Zr₂InC MAX phase was studied in r2SCAN with the coupling to phonons, where its Sommerfeld coefficient γ in r2SCAN equals 2.90 mJ/(mol K²).

Within r2SCAN with the coupling to phonons, TiNb₂C₃ (space group No. 12) is found to have a Sommerfeld coefficient γ in r2SCAN of 7.55 mJ/(mol K²).

Ti₄BN₂ (space group No. 63) was studied in r2SCAN with the coupling to phonons, where its Sommerfeld coefficient γ in r2SCAN equals 7.32 mJ/(mol K²).

Sr₂Al₇Ge (space group No. 99) was studied in r2SCAN with the coupling to phonons, where its Sommerfeld coefficient γ in r2SCAN equals 10.94 mJ/(mol K²).

Hf₃InC₂ (space group No. 194) was studied in r2SCAN with the coupling to phonons, where its Sommerfeld coefficient γ in r2SCAN equals 4.07 mJ/(mol K²).

Within r2SCAN with the coupling to phonons, Tc₂Ge (space group No. 139) is found to have a Sommerfeld coefficient γ in r2SCAN of 5.48 mJ/(mol K²).

Within r2SCAN with the coupling to phonons, Ca₃Tl₄ (space group No. 148) is found to have a Sommerfeld coefficient γ in r2SCAN of 12.65 mJ/(mol K²).

HfCuSiAs (space group No. 129) was studied in r2SCAN with the coupling to phonons, where its Sommerfeld coefficient γ in r2SCAN equals 1.62 mJ/(mol K²).

Within r2SCAN with the coupling to phonons, Pr₃In₂Sn₃ (space group No. 63) is found to have a Sommerfeld coefficient γ in r2SCAN of 7.12 mJ/(mol K²).

HgSb₂ (space group No. 164) was studied in r2SCAN with the coupling to phonons, where its Sommerfeld coefficient γ in r2SCAN equals 3.74 mJ/(mol K²).

Within r2SCAN with the coupling to phonons, Zr₃TiN₄ (space group No. 166) is found to have a Sommerfeld coefficient γ in r2SCAN of 11.92 mJ/(mol K²).

CaAgIn₄ (space group No. 63) was studied in r2SCAN with the coupling to phonons, where its Sommerfeld coefficient γ in r2SCAN equals 5.98 mJ/(mol K²).

Within r2SCAN with the coupling to phonons, Hf₃ZrN₄ (space group No. 187) is found to have a Sommerfeld coefficient γ in r2SCAN of 1.61 mJ/(mol K²).

Within r2SCAN with the coupling to phonons, Zr₂GeAs₃ (space group No. 115) is found to have a Sommerfeld coefficient γ in r2SCAN of 6.58 mJ/(mol K²).

Ti₄TaC₄ (space group No. 87) was studied in r2SCAN with the coupling to phonons, where its Sommerfeld coefficient γ in r2SCAN equals 13.72 mJ/(mol K²).

Within r2SCAN with the coupling to phonons, NdNiPt2Si (space group P4mm) is found to have a Sommerfeld coefficient γ in r2SCAN of 8.01 mJ/(mol K²).